## Ba2Ni5Ge4 in C2/m
DFT (r2SCAN) results
optical absorption per unit volume of a small spherical particle in water between 400 and 700 nm: 23 μm²/μm³
optical absorption per unit volume of a small spherical particle in water between 700 and 1350 nm: 7.1 μm²/μm³

## orthorhombic Cu2KS4V in No. 40
DFT (r2SCAN) results
electron effective mass along [001]: 2.6 m₀
m_e* along b: 5.3 m₀
electron effective mass along a: 12 m₀

## tetragonal BaIn5Pd in No. 123
DFT (r2SCAN) results
calculated E_g: 0.00 eV

## monoclinic BiInPd4 in No. 12
DFT (r2SCAN) results
DOS at E_F: 0.41 per eV per atom

## Sc2Pt5Au in Pbam
DFT (r2SCAN) results
per-atom electron population of the occupied Sc(3d) states: 1.8
centre of gravity of the occupied Sc 3d states with respect to the Fermi energy: -3.10 eV
per-atom electron population of the occupied Pt(5d) states: 9.0
centre of gravity of the occupied Pt 5d states with respect to the Fermi energy: -3.22 eV
per-atom electron population of the occupied Au(5d) states: 9.6
centre of gravity of the occupied Au 5d states with respect to the Fermi energy: -4.86 eV

## Sc(NH3)Cl3 in P-1
r²SCAN+rVV10 results
formation enthalpy: -1.52 eV per atom

## monoclinic Mn2O8V3 in No. 12
r²SCAN+U results
V/N: 11.0 Å3/atom

## orthorhombic MoN2Zr in No. 62
DFT (r2SCAN) results
stiffness matrix element C11: 515 GPa
stiffness matrix element C12: 112 GPa
stiffness matrix element C13: 223 GPa
stiffness matrix element C22: 518 GPa
stiffness matrix element C23: 216 GPa
stiffness matrix element C33: 499 GPa

## orthorhombic Bi2Mg2Pd in No. 72
DFT (r2SCAN) results
ε_1 at 633 nm: -1.9
optical dielectric constant (imaginary part, 633 nm): 6.5

## Mn2OF3 in Pnma
r²SCAN+U results
V_zz(O): -9.37 ×10²¹ V/m²
η_Q(O): 0.06
absolute value of the nuclear quadrupole coupling constant of oxygen: 5.80 MHz
highest O NQR frequency: 1.74 MHz

## orthorhombic InRuSc3 in No. 69
DFT (r2SCAN) results
unscreened free-electron (Drude) plasma energy: 2.59 eV
minimum principal-axis bare plasma energy ħω_p,min: 2.41 eV
position of the lowest plasmon resonance: 12.95 eV
solar absorptivity of the opaque material: 43 %
VLT (10 nm film): 24 %
spectral extent of optical hyperbolicity: 0.00 eV

## tetragonal CoRh4Sc5 in No. 123
DFT (r2SCAN) results
resistivity–mean free path product along the worst axis: 53.8 ×10⁻¹⁶ Ω m²

## monoclinic AgCl4Rh in No. 12
hybrid DFT (HSE06) results
calculated E_g: 1.91 eV

## trigonal LaMgPt2Zn2 in No. 164
DFT (r2SCAN) results
shortest Pt–Zn bond length: 2.55 Å
shortest Mg–Zn bond length: 2.83 Å
shortest La–Pt bond length: 3.23 Å

## rhombohedral PaRb4S8U3 in No. 166
r²SCAN+rVV10 results
per-atom electron population of the occupied Rb(4p) states: 6.0
centre of gravity of the occupied Rb 4p states with respect to the Fermi energy: -12.59 eV
per-atom electron population of the occupied Pa(6d) states: 2.5
per-atom electron population of the occupied Pa(5f) states: 1.8
centre of gravity of the occupied Pa 5f states with respect to the Fermi energy: -1.23 eV
per-atom electron population of the occupied U(6d) states: 2.2

## CsGa3(SeO3)2F6 in P63mc
DFT (r2SCAN) results
V_zz(Cs): 0.91 ×10²¹ V/m²
η_Q(Cs): 0.00
absolute value of the nuclear quadrupole coupling constant of cesium: 0.076 MHz
highest Cs NQR frequency: 0.016 MHz
V_zz(Ga): -7.68 ×10²¹ V/m²
η_Q(Ga): 0.00